{"compound": "Ag₄Sb₃AsSe₄", "space_group": "Pm", "method": "WC", "remark": "doubtful: it includes the strain energy of another functional's geometry", "AgSbSe–AgAsSe mixing energy (Pnma endmembers as reference) [meV/atom]": -0.699}